Simulation summary

Compound, Symmetry, System, Method, Result
Be3TeSe2, P31, -, r2SCAN+rVV10, bulk modulus K 73 GPa
KSr2Hg2V3O12, I41/acd, -, DFT-r2SCAN, calculated density 5.50 g/cc; decomposition energy (negative if stable) 23 meV per atom; cohesive energy 5.04 eV per atom
tetragonal Cu2 Li3 Na1 Sn2, I-42d, -, DFT-r2SCAN, "lowest principal plasma energy 5.84 eV; E_p,mid/E_p,max of the three principal plasma energies 0.95; planar-surface α_s 34 %; luminous transmittance in daylight (10 nm film) 87 %; plasmonic figure of merit −ε′/ε″ at 633 nm 2.12; optical reflectivity at a wavelength of 633 nm 68 %"
rhombohedral molybdenum ditelluride (MoTe2), R-3m, "temperature: 600, bands: hse06, carriers: holes, doping: 19", "strained cells' levels (r2SCAN, without spin-orbit coupling)", hole deformation potential Ξ_h 2.9 eV
rhombohedral Br4 Ga2 Mg2 Se1 Te1, R3m, -, r2SCAN+rVV10, calculated density 4.39 g/cc; decomposition energy (negative if stable) 16 meV per atom; cohesive energy 3.31 eV per atom
cubic In4 Na16 Si1 Te12, I23, -, "Meep, on r2SCAN with the gap of HSE06", WGP extinction ratio at 248 nm 42.1 dB; wire-grid polarizer transmittance at 248 nm 43 %
cubic Ge1 Ru2 Zr1, Fm-3m, -, r2SCAN+rVV10, calculated density 10.07 g/cc; decomposition energy (negative if stable) -22 meV per atom; cohesive energy 6.53 eV per atom
rhombohedral Br1 Mo3 S3, R-3, (10-11) facet, r2SCAN+rVV10, surface formation energy 0.53 J m-2
Ca6NbO8, Cmmm, "gap: G0W0, wavelength: 589, thickness: 500", r2SCAN with independent particles and G0W0's gap, variation of the optical absorption onset with polarisation 0.34 eV; absorption coefficient at 589 nm 0.31 per μm; maximum theoretical power conversion efficiency (PCE) of a solar absorber layer 500 nm thick 5.1 %; high-frequency dielectric constant ε_∞ in the independent-particle approximation 3.79
orthorhombic Al1 Si1 Zr1, Cmcm, -, DFT-r2SCAN, magnetization M 0.00 μB/atom
rhombohedral Cd4 K10 O17 Si4, R3c, -, DFT-HSE06, computed E_g (direct) 4.10 eV
tetragonal O1 Se1 Zn2, I-42d, -, DFT-HSE06, E_form -1.10 eV per atom